{"formula": "NbNi6V", "sg": "C2/m", "case": "-2% uniaxial strain along [001]", "xc": "MACE-MPA-0 (machine-learned potential)", "strain energy [meV per atom]": 2.422, "tension-positive uniaxial stress [GPa]": -3.109}
{"formula": "rutile TiO2", "sg": "P42/mnm", "case": "-2% biaxial strain in the (001) plane", "xc": "GGA-PBEsol", "relative change in the (001) interplanar spacing [%]": 1.430}
{"formula": "Al3NP2", "sg": "I-4m2", "xc": "PW91", "remark": "without LO-TO splitting", "highest phonon wavenumber at q = 0 (without LO–TO splitting) [cm-1]": 523}
{"formula": "CuAu-ordered AlInAs2", "sg": "P-4m2", "case": "+1.6% uniaxial strain along [110], other dimensions held", "xc": "GGA-PBE", "hole conductivity effective mass (directional harmonic mean) [m₀]": 0.105}